When a surface O atom (bonded to 3 Al, and to P of the adsorbate; level with the adsorbate-free surface's top heavy atom; one of 3 alike) beside reacted PCl3 (split into P (on O) and 3 × Cl (on Al)) on clean α-Al$_2$O$_3$(0001) slab (surface coverage 0.73 nm⁻²) is calculated with r2SCAN+rVV10 (remark: other products may be lower), the minimum O–Al bond length is 1.94 angstrom, the max. O-Al bond distance is 2.22 angstrom and the oxygen–phosphorus bond distance to the adsorbate is 1.68 angstrom.